Calculated properties

hybrid DFT (HSE06) gives a-InGaZnO (In:Ga:Zn = 2:1:2) with one O atom replaced by F (O site with bonds of 1.94 Å to Ga, 1.98 and 1.99 Å to Zn and 2.22 Å to In before substitution) (remark: a learned potential made the glass; not checked against measurements; one site in one model) a reaction energy of filling the O vacancy (negative if favourable) (from ½F2, charge 0 when empty and +1 when filled, Fermi level at the conduction band minimum) of -4.90 eV and a reaction energy of filling the O vacancy (negative if favourable) (from ½F2, charge +2 when empty and +1 when filled, Fermi level at the conduction band minimum) of -5.05 eV.
harmonic transition-state theory on rev-vdW-DF2 gives COOH(a) → COH(a) + O(a) on the Rh(111) facet (remark: this method missed its lab check on barriers) a log10 of the forward rate constant in s⁻¹ (200 °C) of -2.9, a log10 of the forward rate constant in s⁻¹ (300 °C) of -0.2, a log10 of the forward rate constant in s⁻¹ (400 °C) of 1.8 and a log10 of the backward rate constant in s⁻¹ (300 °C, per site at unit coverages) of -1.7.